Simulation summary

r²SCAN gives InGaPAs [P3m1] (remark: without LO-TO splitting) a highest phonon wavenumber at q = 0 (without LO–TO splitting) of 342 1/cm. GGA-PBEsol gives Rb4H2ClBr [P2/m] (at 6 GPa) a lowest optical phonon frequency at Γ (imaginary shown as negative) of 26.13 1/cm. MACE-MPA-0 (machine-learned potential) gives ZnCdSb2P2 [P1, #1] an atomic volume of 26 Å^3/atom. GGA-PBEsol gives Nb4Ge3Sn [Pm, #6] (remark: without LO-TO splitting) a highest phonon wavenumber at q = 0 (without LO–TO splitting) of 281 1/cm.